Computed values

With r²SCAN+rVV10, we obtain for a wurtzite Al0.67Sc0.33N(0001) film sandwiched between Ti-terminated TiN(111) electrodes under short-circuit conditions (8 cation planes thick, ordered alloy with zigzag chains of the rarer cation, rock-salt TiN strained to fit the film, abrupt single-domain model, with Al in place of all the outermost cations at its top interface, polarized toward the top interface, at the interface that the polarization points toward) (remark: not checked against measurements; the electrode is strained by up to 5.6%) a distance between the film's outermost cation plane and the first electrode plane of 2.60 Å, a buckling of the interfacial electrode plane of 0.06 Å, a QTAIM charge per unit area on the closer half of the electrode of 0.60 e/nm², a ⟨q_Bader⟩ of the film's outermost N atoms of -2.34 e and a maximum height of the film's N atoms above its outermost cation plane of -0.50 Å.